{"formula": "β-GaSe", "case": "atomically thin sheet, 3 monolayers", "experiment": "GaSe (phase not stated): electron affinity = 3.35 eV", "xc": "PBE+D3(BJ)", "electron affinity [eV]": 4.01}
{"formula": "hexagonal Na3Sb", "sg": "P63/mmc", "case": "(0001) surface, 19.1 Å film", "experiment": "Na3Sb (P63/mmc): ionisation energy = 3.1 eV (film, photoelectric threshold energy, photoemission threshold)", "xc": "PBE", "ionization potential [eV]": 2.84}
{"formula": "(11-20) LuScNi2Sb2 surface", "sg": "R3m, rhombohedral", "case": "d_slab = 8.6 Å", "xc": "PBEsol", "electron affinity [eV]": 3.73}
{"formula": "CuAl2-type AgIn2", "case": "neutral interstitial indium, 24-atom supercell", "xc": "r2SCAN", "density of states within about 0.4 eV of the Fermi level [states/eV per atom]": 0.343}
{"formula": "ReMoSbS2", "sg": "Pm, monoclinic", "xc": "PBE", "density of states within about 0.4 eV of the Fermi level [states/eV per atom]": 0.364, "energy of mixing from Mo2SbS2 and Re2SbS2 in the P21/m structure [meV/atom]": -22.07}
{"formula": "(11-20) PdTeSe surface", "sg": "P3m1, trigonal", "case": "d_slab = 9.8 Å", "xc": "r2SCAN", "work function [eV]": 4.70}
{"formula": "TaNbCo4", "sg": "F-43m, cubic", "case": "neutral cobalt antisite on the niobium site, 24-atom supercell", "xc": "MS2", "density of states within about 0.4 eV of the Fermi level [states/eV per atom]": 0.914, "spin polarisation near the Fermi level [%]": 3.34, "net spin moment of the cell [μB]": 20.08, "largest spin moment on one atom [μB]": 1.660}
{"formula": "(010) CrSb2 surface", "sg": "Pnnm, orthorhombic", "case": "d_slab = 6.9 Å", "xc": "PBEsol", "remark": "not the ground state", "work function [eV]": 4.58}
{"formula": "Y3Sc2GaN6", "sg": "P3m1, trigonal", "case": "neutral yttrium vacancy (site 3 of 3), 36-atom supercell", "xc": "PBEsol", "remark": "doubtful: the moment doesn't fit the electron count, so bands are partly filled on this k-mesh", "net spin moment of the cell [μB]": 1.742, "largest spin moment on one atom [μB]": 0.233}
{"formula": "(10-10) MgZnSe2 surface", "sg": "P63mc, hexagonal", "case": "d_slab = 10.8 Å", "xc": "PBE", "ionization potential [eV]": 5.77}
{"formula": "BiSb", "sg": "R3m", "case": "(11-20) surface, 6.7 Å film", "xc": "PBEsol", "mean distance to the nearest neighbour [Å]": 2.859, "distance between the film's outermost nuclei [Å]": 4.219, "shortest distance between two atoms [Å]": 2.760}
{"formula": "Rb2O", "sg": "R-3m", "case": "(10-11) surface, 18.2 Å film", "xc": "HSE06@PBE", "electron affinity [eV]": 1.34}